CuAlSTe (space group No. 9), +3% biaxial strain parallel to (001), zero out-of-plane strain by PBEsol => strain energy Es 17.50 meV/atom, average in-plane stress (σxx + σyy)/2 (tensile > 0) 3.973 GPa